DFT results

Compound	Space group	Functional	Result
Y-Zr-Al compound YZr₂Al	Cmcm, #63	DFT-r2SCAN	dNN(Zr–Al) 3.01 Å; dNN(Y–Al) 3.15 Å
Pt5Cu4Zn	P4/mmm	DFT-r2SCAN	density of states at the Fermi energy 0.55 per eV per atom